DFT results

Within DFT-r2SCAN, Rh3F4 (space group P-3) (remark: the magnetic order is undecided) is found to have a largest atomic moment of 1.93 μB, a magnetisation of 0.08 T, a size of the spin polarisation at Fermi level of 9 % and a lead of parallel spins over the best other order of 0.0 meV per magnetic atom.
Within DFT-r2SCAN, Ta4Nb2MnFe6H3 (space group R32) (remark: the magnetic order is undecided) is found to have a largest atomic moment of 3.01 μB, a magnetisation of 0.12 T, a size of the spin polarisation at Fermi level of 11 % and a lead of parallel spins over the best other order of -48 meV per magnetic atom.